Computed values

β-Si3N4 [P63/m], interstitial Rh, charge -3
functional: r²SCAN
remark: metastable, as the same atoms form a lower defect
N Bader charge averaged over 2 atoms located 2.9 Å from the center of the defect: -2.29 e
net Bader charge of one silicon atom located 3.2 Å from the centre of the defect: 3.07 e
N Bader charge averaged over 2 atoms located 3.2 Å from the center of the defect: -2.32 e
net Bader charge of one silicon atom located 3.3 Å from the centre of the defect: 3.07 e
net Bader charge of one nitrogen atom located 4.1 Å from the centre of the defect: -2.28 e
net Bader charge of one nitrogen atom located 5.1 Å from the centre of the defect: -2.31 e